r2SCAN predicts that HfP2 (P4/nmm) has a Hf 5d orbital occupancy per atom of 3.1, a DOS-weighted average of E − EF over occupied Hf 5d states of -3.77 eV, a P 3p orbital occupancy per atom of 3.5 and a DOS-weighted average of E − EF over occupied P 3p states of -3.80 eV.

r2SCAN predicts that YAm2O6 (Immm) has a main component Vzz of the EFG tensor at Y of -0.45 ×10²¹ V/m² and an asymmetry parameter of the electric field gradient at Y of 0.93.